First-principles data

Q: What does LAK on r2SCAN geometries give for an In atom (bonded to 6 O; to 7 O without the defect; 2.96 Å from the defect) at interstitial H (charge +1; as a hydroxyl; nearest metals Ga at 2.4 Å, In at 2.5 Å, In at 2.8 Å, In at 2.9 Å and In at 3.0 Å) in amorphous InGaZnO_x (In/Ga/Zn molar ratio 3/2/1) (remark: such values missed their lab check, which had only other elements; a learned potential made the glass)?
A: The ¹¹⁵In nuclear quadrupole coupling constant (C_Q) is -281 MHz.

Task: estimate the HSE06 on r2SCAN geometries result for an In atom (bonded to 6 O; 3.84 Å from the defect) at interstitial H (charge +1; as a hydroxyl; nearest metals Ga at 2.5 Å, In at 2.6 Å, In at 2.9 Å, In at 3.0 Å and In at 3.1 Å) in non-crystalline In-Ga oxide of metal composition In:Ga = 3:1 (remark: such values missed their lab check, which had only other elements; a learned potential made the glass).
Answer: ¹¹⁵In nuclear quadrupole coupling constant (C_Q) 241 MHz

Q: What does r²SCAN give for an In atom (bonded to 6 O; 3.92 Å from the defect) at two interstitial H from a split H2 (charge 0; as one H on metal and a hydroxyl; the metals nearest to either H are In at 1.8 Å, Ga at 2.3 Å, In at 2.7 Å, In at 2.7 Å and In at 2.8 Å) in non-crystalline In-Ga oxide of metal composition In:Ga = 1:1 (remark: such values missed their lab check, which had only other elements; a learned potential made the glass)?
A: The ¹¹⁵In nuclear quadrupole coupling constant (C_Q) is -462 MHz and the electric field gradient asymmetry parameter is 0.07.

Task: estimate the LAK on r2SCAN geometries result for an In atom (bonded to 4 O at 2.03 to 2.10 Å) in amorphous In-Ga-Zn oxide (In:Ga:Zn = 4:1:1) (defect-free, quenched sample 7) (remark: such values missed their lab check, which had only other elements; a learned potential made the glass).
Answer: ¹¹⁵In nuclear quadrupole coupling constant (C_Q) 199 MHz

Task: estimate the LAK on r2SCAN geometries result for an In atom (bonded to 5 O; 3.48 Å from the defect) at an O vacancy (charge 0; the missing O was bonded to 3 In; nearest metals In at 1.7 Å, In at 1.8 Å, In at 2.1 Å, In at 3.5 Å and In at 3.8 Å) in non-crystalline In-Zn oxide of metal composition In:Zn = 5:1 (remark: such values missed their lab check, which had only other elements; a learned potential made the glass; it may ionize in a larger cell).
Answer: ¹¹⁵In nuclear quadrupole coupling constant (C_Q) -420 MHz

Task: estimate the LAK on r2SCAN geometries result for an In atom (bonded to 6 O at 2.13 to 2.28 Å) in amorphous In₂O₃ (melt-quench model no. 6, without defects) (remark: such values missed their lab check, which had only other elements; a learned potential made the glass).
Answer: ¹¹⁵In nuclear quadrupole coupling constant (C_Q) 132 MHz

Task: estimate the HSE06 on r2SCAN geometries result for an In atom (bonded to 5 O; 3.39 Å from the defect) at interstitial H (charge -1; as H on metal; nearest metals In at 1.9 Å, Zn at 2.0 Å, In at 2.2 Å, In at 3.0 Å and In at 3.4 Å) in amorphous In-Zn oxide (In:Zn = 1:1) (remark: such values missed their lab check, which had only other elements; a learned potential made the glass; usually not the lowest form at this charge; includes a lasting rearrangement of the glass).
Answer: ¹¹⁵In nuclear quadrupole coupling constant (C_Q) -166 MHz

Task: estimate the LAK on r2SCAN geometries result for an In atom (bonded to 5 O; 3.54 Å from the defect) at an O vacancy (charge +2; the missing O was bonded to 3 In; nearest metals In at 2.2 Å, In at 2.5 Å, In at 3.1 Å, Ga at 3.5 Å and In at 3.5 Å) in amorphous InGaZnO_x (In/Ga/Zn molar ratio 3/1/1) (remark: such values missed their lab check, which had only other elements; a learned potential made the glass).
Answer: ¹¹⁵In nuclear quadrupole coupling constant (C_Q) -182 MHz

Task: estimate the HSE06 on r2SCAN geometries result for an In atom (bonded to 6 O; 3.80 Å from the defect) (the lower in coupling of 2 such) at an O vacancy holding one H (charge +1; as H on metal; the missing O was bonded to 3 In; nearest metals In at 2.0 Å, In at 2.3 Å, In at 3.4 Å, In at 3.6 Å and In at 3.8 Å) in amorphous In-Zn oxide (In:Zn = 2:1) (remark: such values missed their lab check, which had only other elements; a learned potential made the glass).
Answer: ¹¹⁵In nuclear quadrupole coupling constant (C_Q) -128 MHz

Task: estimate the r²SCAN result for an In atom (bonded to 6 O; 3.86 Å from the defect) at interstitial H (charge -1; as a hydroxyl; nearest metals Zn at 2.6 Å, Zn at 2.7 Å, In at 2.7 Å, Ga at 3.0 Å and Zn at 3.2 Å) in amorphous InGaZnO_x (In/Ga/Zn molar ratio 2/1/2) (remark: such values missed their lab check, which had only other elements; a learned potential made the glass; it may ionize in a larger cell; metals trap two of the electrons, and in HSE06 such forms are almost never as stable as charge +1; includes a lasting rearrangement of the glass).
Answer: ¹¹⁵In nuclear quadrupole coupling constant (C_Q) 119 MHz and electric field gradient asymmetry parameter 0.25

Task: estimate the LAK on r2SCAN geometries result for an In atom (neighbours O at 2.07, 2.11, 2.12, 2.22 and 2.52 Å; nearest metal Zn at 3.02 Å; 3.57 Å from the defect) at an O vacancy (charge +2; the missing O was bonded to 3 In and 1 Zn; nearest metals In at 2.1 Å, In at 2.4 Å, In at 2.7 Å, Zn at 2.8 Å and Zn at 3.4 Å) in amorphous InGaZnO_x (In/Ga/Zn molar ratio 2/1/3) (remark: such values missed their lab check, which had only other elements; a learned potential made the glass; includes a lasting rearrangement of the glass).
Answer: ¹¹⁵In nuclear quadrupole coupling constant (C_Q) -226 MHz and electric field gradient asymmetry parameter 0.62

Q: What does LAK on r2SCAN geometries give for an In atom (bonded to 6 O; 3.62 Å from the defect) at an O vacancy holding one H (charge +1; as H on metal; the missing O was bonded to 4 In; nearest metals In at 2.2 Å, In at 2.2 Å, In at 2.4 Å, In at 2.6 Å and In at 3.6 Å) in amorphous In-Ga oxide (In:Ga = 2:1) (remark: such values missed their lab check, which had only other elements; a learned potential made the glass)?
A: The ¹¹⁵In nuclear quadrupole coupling constant (C_Q) is -158 MHz.

Task: estimate the HSE06 on r2SCAN geometries result for an In atom (bonded to 5 O; to 6 O without the defect; 3.38 Å from the defect) at an O vacancy holding one H (charge +1; as H on metal; the missing O was bonded to 4 In; nearest metals In at 2.0 Å, In at 2.5 Å, In at 2.6 Å, In at 3.4 Å and In at 4.2 Å) in amorphous InGaZnO_x (In/Ga/Zn molar ratio 10/1/1) (remark: such values missed their lab check, which had only other elements; a learned potential made the glass).
Answer: ¹¹⁵In nuclear quadrupole coupling constant (C_Q) 245 MHz

Q: What does r²SCAN give for an In atom (neighbours O at 2.08, 2.10, 2.14, 2.14 and 2.45 Å; nearest metal Ga at 2.99 Å; 2.11 Å from the defect) at an O vacancy (charge +2; the missing O was bonded to 2 In and 1 Ga; nearest metals In at 2.1 Å, Ga at 2.2 Å, In at 2.5 Å, In at 2.9 Å and In at 3.1 Å) in non-crystalline In-Ga oxide of metal composition In:Ga = 1:2 (remark: such values missed their lab check, which had only other elements; a learned potential made the glass; includes a lasting rearrangement of the glass)?
A: The ¹¹⁵In nuclear quadrupole coupling constant (C_Q) is 353 MHz and the electric field gradient asymmetry parameter is 0.16.

Task: estimate the HSE06 on r2SCAN geometries result for an In atom (bonded to 5 O; 3.97 Å from the defect) at interstitial H (charge +1; as a hydroxyl; nearest metals Zn at 2.4 Å, In at 2.5 Å, In at 2.6 Å, In at 2.7 Å and In at 3.0 Å) in amorphous InGaZnO_x (In/Ga/Zn molar ratio 5/1/6) (remark: such values missed their lab check, which had only other elements; a learned potential made the glass; the structure isn't a minimum in HSE06; the sign means little, as η is near 1).
Answer: ¹¹⁵In nuclear quadrupole coupling constant (C_Q) 152 MHz

Q: What does LAK on r2SCAN geometries give for an In atom (bonded to 5 O; 2.36 Å from the defect) at an O vacancy (charge +2; the missing O was bonded to 2 In and 2 Zn; nearest metals Zn at 1.8 Å, Zn at 2.0 Å, In at 2.4 Å, In at 2.4 Å and Ga at 3.1 Å) in amorphous In-Ga-Zn oxide (In:Ga:Zn = 5:1:3) (remark: such values missed their lab check, which had only other elements; a learned potential made the glass; includes a lasting rearrangement of the glass)?
A: The ¹¹⁵In nuclear quadrupole coupling constant (C_Q) is 258 MHz.